We ran DFT (PBEsol) on Ca4PBiO (I4mm) and found that its θ_D from the mean sound velocity is 340.2 K.

When NiCu2Pt3Nb6 (C2/m) is calculated with PET-OMat-S (machine-learned potential), the atomic volume is 15.7 A^3/atom.

We ran MVS on Sr3LaY3O9 (R3) (on the lattice of Ba3LaY3O9) and found that its calculated lowest direct band-gap energy E_dir is 4.176 eV.

We ran HSE06 hybrid DFT on Ag2YSr (P4/mmm) (on the lattice of SrCaAg2) and found that its average Fermi velocity is 5.308 10⁵ m/s.